HSE06@PBE predicts that Ga3AlP4 [Amm2] (at 3 GPa) has a theoretical minimum direct energy gap of 2.229 eV.
r²SCAN gives Ba2MnAlF9 [P21] a net magnetic moment μ of 0.39 μ_B/atom.
r²SCAN predicts that BaSr2Hf3O9 [P-3m1] has a lowest Γ-point phonon frequency excluding acoustic modes (imaginary reported as negative) of -110.8 cm-1.
MACE-MPA-0 (machine-learned potential) gives AsTaO4 [Cmmm] a volume of 12.5 Å^3/atom.